{"compound": "B2 PdAl", "space_group": "Pm-3m", "system": "Bi substituting for Pd, 1 in 16", "method": "DFT-LDA", "remark": "doubtful: it includes the strain energy of another functional's geometry", "substitution energy E_sub [eV]": 4.2}
{"compound": "Ga6 Sr1", "space_group": "P4/mmm", "system": "Hg_Ga defect (3-fold site), 1/24 substitution", "method": "r²SCAN", "substitution energy E_sub [eV]": 0.2}